DFT results

low-density amorphous form of SiO2, one Kr atom, energetically preferred site in one glass model, centered 3.53 Å from the nearest atom of the unperturbed network, closest approach Kr–O at 3.54 Å by r2SCAN on r2SCAN+rVV10 geometries (remark: not checked against measurements; the glass is a bond-switching model) -> solution energy (from the free gas, negative if bound) -0.09 eV
hydrogen-containing amorphous carbon (36 at.% H, cell formula C96H54), one CO2 molecule, energetically preferred site in one glass model, centered 2.8 Å from the nearest atom of the unperturbed network, closest approach O–H at 2.45 Å by rev-vdW-DF2 on r2SCAN+rVV10 geometries (remark: not checked against measurements; the glass is a bond-switching model; for the intact gas, which may also react with the glass) -> solution energy (from the free gas, negative if bound) -0.45 eV
additional In atom in porous low-k organosilicate (SiCOH) containing two CH3 groups for every three Si, charge state +1, EF at midgap, averaged over the lowest-energy site of each cell by DFT (r2SCAN) (remark: not checked against measurements; the glass is a bond-switching model) -> solution energy (against bulk In) 0.97 eV, solution energy (against a free In atom) -1.42 eV
Al interstitial in a-SiBCN with 8% H, charge state +3, EF at midgap, averaged over the lowest-energy site of each cell by r2SCAN+rVV10 on r2SCAN geometries (remark: not checked against measurements; the glass is a bond-switching model; the guest binds to a flaw of the glass in some cells; the glass settled further in some cells) -> solution energy (against bulk Al) 0.26 eV, solution energy (against a free Al atom) -3.48 eV
amorphous GeS2, one He atom, at one cell's lowest site, centred 3.64 Å from the nearest atom of the undisturbed glass, closest contact He to S 3.65 Å by rev-vdW-DF2 on r2SCAN+rVV10 geometries (remark: not checked against measurements; a learned potential made the glass) -> solution energy (from the free gas, negative if bound) -0.05 eV
an extra Co atom in amorphous InGaZnO4, charge +3, Fermi level at mid-gap, mean over cells' lowest sites by r2SCAN+rVV10 on r2SCAN geometries (remark: not checked against measurements; a learned potential made the glass) -> solution energy (against bulk Co) -1.69 eV, solution energy (against a free Co atom) -6.58 eV
WSi2 (space group I4/mmm), Ta_Si, rich conditions defined by equilibrium with the elemental solids or by vacancy formation energies falling to zero, other intermetallic or compound phases disregarded by optB86b-vdW on r2SCAN geometries (remark: not checked against measurements; may not be converged with the cell's size) -> solution energy (W-rich, Ta from bulk Ta) 2.01 eV, solution energy (Si-rich, Ta from bulk Ta) 2.47 eV
IrO2 (space group P42/mnm), Ru on O's site by DFT (r2SCAN) (remark: not checked against measurements) -> solution energy (against bulk Ru and O2) 6.49 eV
Cu (space group Fm-3m), Ni_Cu by RPBE on r2SCAN geometries (remark: not checked against measurements) -> solution energy (against bulk Ni) 0.00 eV
a-Ta2O5, one He atom, energetically preferred site in one glass model, centered 2.62 Å from the nearest atom of the unperturbed network, closest approach He–O at 2.65 Å by r2SCAN+rVV10 (remark: not checked against measurements; a learned potential made the glass) -> solution energy (from the free gas, negative if bound) -0.02 eV, zero-point correction to the solution energy 0.03 eV
Mo_i in amorphous Ti42Si8N50, initial guess: largest voids, structure relaxed, mean across sites by DFT (r2SCAN) (remark: not checked against measurements; a learned potential made the glass) -> solution energy (against bulk Mo) 0.85 eV
RuAl (space group Pm-3m), Fe_Ru by RPBE on r2SCAN geometries (remark: not checked against measurements) -> solution energy (against bulk Fe and bulk Ru) 0.50 eV
interstitial Cd solute atom in hydrogen-containing amorphous silicon nitride (SiN:H, 20% H), charge state +2, EF at midgap, averaged over the lowest-energy site of each cell by PBEsol on r2SCAN geometries (remark: not checked against measurements; the glass is a bond-switching model) -> solution energy (against bulk Cd) 2.45 eV, solution energy (against a free Cd atom) 1.25 eV
amorphous AlN, one He atom, at one cell's lowest site, centred 2.29 Å from the nearest atom of the undisturbed glass, closest contact He to Al 2.34 Å by r2SCAN on r2SCAN+rVV10 geometries (remark: not checked against measurements; a learned potential made the glass) -> solution energy (from the free gas, negative if bound) 0.60 eV
an extra Bi atom in amorphous Al2O3, charge +3, Fermi level at mid-gap, mean over cells' lowest sites by HSE06 on r2SCAN geometries (remark: not checked against measurements; a learned potential made the glass; the glass settled further in some cells) -> solution energy (against a free Bi atom) 0.67 eV
Na interstitial in hydrogenated amorphous silicon (a-Si:H, 10 at.% H), charge state +1, EF at midgap, averaged over the lowest-energy site of each cell by DFT (r2SCAN) (remark: not checked against measurements; a learned potential made the glass; the glass settled further in some cells) -> solution energy (against bulk Na) -1.04 eV, solution energy (against a free Na atom) -2.12 eV
Mg_i in amorphous LaAlO3, charge state +2, EF at midgap, averaged over the lowest-energy site of each cell by DD-PBE0 on r2SCAN geometries (remark: not checked against measurements; a learned potential made the glass) -> solution energy (against a free Mg atom) -4.67 eV
methylated silica glass (SiCOH) with three Si atoms for every two methyl groups (simulation cell Si27C18O45H54), one H2O molecule, energetically preferred site in one glass model, centered 2.23 Å from the nearest atom of the unperturbed network, closest approach H–O at 1.88 Å by rev-vdW-DF2 on r2SCAN+rVV10 geometries (remark: not checked against measurements; the glass is a bond-switching model) -> solution energy (from the free gas, negative if bound) -0.43 eV
a-SiC:H with 42 at.% H (modeled as Si40C44H60), one triplet O2 molecule, energetically preferred site in one glass model, centered 2.45 Å from the nearest atom of the unperturbed network, closest approach O–H at 2.41 Å by r2SCAN on r2SCAN+rVV10 geometries (remark: not checked against measurements; the glass is a bond-switching model; the search can miss sites where the gas takes an electron or reacts) -> solution energy (from the free gas, negative if bound) -0.03 eV
Cu_i in amorphous SrTiO3, charge state +1, EF at midgap, averaged over the lowest-energy site of each cell by HSE06 on r2SCAN geometries (remark: not checked against measurements; a learned potential made the glass) -> solution energy (against a free Cu atom) -2.89 eV
NiSi (space group Pnma), Ge_Ni by PBEsol on r2SCAN geometries (remark: not checked against measurements) -> solution energy (against bulk Ge and bulk Ni) 3.38 eV
an extra Mg atom in amorphous GeO2, charge +2, Fermi level at mid-gap, mean over cells' lowest sites by DD-PBE0 on r2SCAN geometries (remark: not checked against measurements; a learned potential made the glass) -> solution energy (against a free Mg atom) -6.07 eV
Al3Sc (space group Pm-3m), Co_Al by DFT (r2SCAN) (remark: not checked against measurements) -> solution energy (against bulk Co and bulk Al) 0.31 eV
WN (space group Pm-3m), Al on W's site by optB86b-vdW on r2SCAN geometries (remark: not checked against measurements) -> solution energy (against bulk Al and bulk W) 0.65 eV